Bi3GaS6 (space group #36) by Boltzmann equation in r2SCAN => mean relative spectral width of the phonon modes at 300 K from Boltzmann transport theory at the r²SCAN level 11.42 %